rev-vdW-DF2 gives orthorhombic Pb3CdS4 (space group #38) a formation energy of -0.58 eV atom⁻¹.
PBEsol+D3 gives trigonal Rb3Cl2Br (space group #164) a formation energy of -2.25 eV atom⁻¹.
rVV10 predicts that C8H9ClN2O3 (space group P-1) has a formation energy of -0.41 eV atom⁻¹.
r2SCAN meta-GGA predicts that tetragonal Rb2SbSeCl5 (space group #107) has a formation energy of -1.37 eV atom⁻¹.
MACE-MPA-0 (machine-learned potential) gives rhombohedral K5CuAs2 (space group #166) a formation energy of -0.33 eV atom⁻¹.
HSE06 hybrid DFT predicts that orthorhombic Mg2SnO4 (magnesium orthostannate) (space group #36) has a formation energy of -2.28 eV atom⁻¹.
DFT (PBEsol) predicts that monoclinic CuAgS3 (space group #5) has a formation energy of 0.10 eV atom⁻¹.
MACE-MPA-0 (machine-learned potential) predicts that CaBi2HfO6 (space group R3) has a formation energy of -2.44 eV atom⁻¹.
HSE06 hybrid DFT gives cubic ZrPdCuIn (space group #216) (remark: doubtful: it includes the strain energy of another functional's geometry) a formation energy of -0.62 eV atom⁻¹.
MACE-MPA-0 (machine-learned potential) predicts that monoclinic Y4SiO8 (space group #12) has a formation energy of -3.34 eV atom⁻¹.
DFT-LDA predicts that trigonal HfRuBr6 (space group #162) has a formation energy of -1.28 eV atom⁻¹.
vdW-DF-cx predicts that hexagonal Ni3C (trinickel carbide) (space group #182) (remark: doubtful: it includes the strain energy of another functional's geometry) has a formation energy of 0.02 eV atom⁻¹. In experiments on Ni3C (R-3c), the formation enthalpy is 38.5 kJ/mol (298 K).
DFT (PBEsol) gives rhombohedral Sr2PtNiO6 (space group #148) a formation energy of -1.57 eV atom⁻¹.
PET-MAD-S 1.6 (machine-learned potential) predicts that orthorhombic TlInCuCl2Br2 (space group #65) has a formation energy of -0.86 eV atom⁻¹.
AM05 gives orthorhombic TaRh (space group #51) (remark: doubtful: it includes the strain energy of another functional's geometry) a formation energy of -0.46 eV atom⁻¹.
rVV10 gives orthorhombic RuF2Cl2 (space group #65) (remark: not the ground state) a formation energy of -1.31 eV atom⁻¹.
vdW-DF-C09 gives FePt6Zn (space group P4/mmm) (remark: doubtful: it includes the strain energy of another functional's geometry) a formation energy of -0.27 eV atom⁻¹.
PET-OMat-S (machine-learned potential) predicts that orthorhombic Pd2CuPb (space group #59) has a formation energy of -0.15 eV atom⁻¹.
MACE-MPA-0 (machine-learned potential) gives Sr2IrH5 (space group I4mm) a formation energy of -0.64 eV atom⁻¹.
HSE06 hybrid DFT predicts that monoclinic VPtGe (space group #11) has a formation energy of -0.56 eV atom⁻¹.
HSE06 hybrid DFT gives orthorhombic SrCaPb2S4 (space group #74) a formation energy of -1.40 eV atom⁻¹.
r2SCAN-L predicts that rhombohedral Pb2Sn2MgTe5 (space group #160) (remark: doubtful: it includes the strain energy of another functional's geometry) has a formation energy of -0.48 eV atom⁻¹.
DFT (PBEsol) predicts that KTcCl6 (space group R-3m) has a formation energy of -0.96 eV atom⁻¹.
rev-vdW-DF2 gives tetragonal BaIn2O4 (space group #139) a formation energy of -1.96 eV atom⁻¹.